When GeSi4C5 (Cm) is calculated with HSE06@PBE, the calculated smallest valence-to-conduction band gap at the same k-point is 2.952 eV.
When K2TaSbO6 (#225) is calculated with HSE06, the calculated smallest valence-to-conduction band gap at the same k-point is 4.309 eV.